Computed values

Compound; Space group; System; Method; Result
strontium thiocyanate; C2/c, monoclinic; neutral nitrogen vacancy defect, N-rich limit; DFT (r2SCAN); E_form 3.56 eV
Ge3(PO4)F3(1-11) surface; P1, triclinic; terminated by O (out of OF), with GeOF beneath and, on the other side, terminated by F (out of OF), with O beneath; DFT (r2SCAN); "averaged surface energy E_surf 0.28 J/m²; average isotropic surface stress (positive = tensile) 0.3 N/m"